DFT results

1. orthorhombic Ti-Nb-Mn compound Ti3NbMn4 (Pmmm), Cd(Mn) (next to 4 Nb and 4 Ti), 6.25% Cd: DFT-r2SCAN spin polarization ratio near the Fermi energy -53.27 %, M_tot per cell 6.225 μ_B, highest spin moment of any atom 1.301 μ_B
2. monoclinic Au-Zn-Sn compound Au8Zn2Sn (C2/m), (100)-oriented surface, 14.1 Å film: optB88-vdW workfunction 5.01 eV
3. Be2Zn3SSe4 (I-4m2): DFT-PBEsol atomic volume 19.5 A^3/atom
4. CrNbCN (P4/mmm), neutral O interstitial, 32-atom cell, from the pure elements: DFT-HSE06 (remark: doubtful: it includes the strain energy of another functional's geometry) energy of formation 3.14 eV
5. orthorhombic Sr-Pd compound Sr2Pd3 (Cmce): MACE-MPA-0 (machine-learned potential) G_VRH 23.35 GPa, Young's modulus E in the Hill approximation 61.30 GPa, VRH Poisson's ratio 0.313, v_L (polycrystal) 3.558 km s⁻¹, S-wave velocity of the polycrystalline material 1.858 km s⁻¹, elastic-constant Debye temperature T_D 213.7 K
6. cubic Ca-Mg-Ga compound CaMgGa2 (Fm-3m), (110)-oriented surface, 9.8 Å film: DFT-r2SCAN mean nearest-neighbor separation 2.866 Å, separation of the film's two opposite outermost atomic planes 8.674 Å, min. internuclear distance 2.758 Å
7. tetragonal barium copper arsenide BaCuAs (I4_1md), (100)-oriented surface, 4.4 Å film: DFT-r2SCAN mean nearest-neighbor separation 2.596 Å, separation of the film's two opposite outermost atomic planes 3.887 Å, min. internuclear distance 2.304 Å
8. rhombohedral Mn-Fe compound Mn3Fe5 (R-3m): DFT-PBEsol (remark: not the ground state; doubtful) cell length a 2.421 Å, cell parameter along the c axis 47.51 Å
9. orthorhombic tin germanide SnGe7 (Imm2), Al(Ge) (site 7 of 7), 1 in 28: DFT-PBEsol density of states N(E) averaged over approximately E_F ± 0.4 eV 0.127 states/eV per atom
10. monoclinic Au-Sn compound AuSn2 (C2/c), (001)-oriented surface, 4.3 Å film: HISS density of states N(E) averaged over approximately E_F ± 0.2 eV 0.357 states/eV per atom
11. cubic Mn-Co-Al compound Mn2CoAl (F-43m), Cu(Co), 25% Cu: DFT-r2SCAN M_tot per cell 34 μ_B, highest spin moment of any atom 3.899 μ_B
12. hexagonal Co-Ni-Cu compound Co3NiCu2 (P-6m2), (11-20)-oriented surface, 6.2 Å film: DFT-HSE06 (remark: doubtful: it includes the strain energy of another functional's geometry) surface energy σ 1.40 J/m²
13. corundum-type titanium(III) oxide (R-3c), (11-20)-oriented surface, 7.6 Å film: DFT-r2SCAN mean nearest-neighbor separation 1.947 Å, separation of the film's two opposite outermost atomic planes 6.824 Å, min. internuclear distance 1.848 Å
14. CuIn2Se3Cl (Cm), (010) surface, 8.2 Å film: DFT-PBEsol CBM depth below vacuum 4.57 eV
15. MgNi2In (P63/mmc): optB86b-vdW (remark: doubtful: it includes the strain energy of another functional's geometry) enthalpy of formation -0.18 eV per atom
16. orthorhombic lutetium gallium oxide Lu5Ga3O (Fmmm), neutral V(Ga) (14-fold site), 36-atom cell, from the pure elements: DFT-HSE06 (remark: doubtful: it includes the strain energy of another functional's geometry) energy of formation 3.77 eV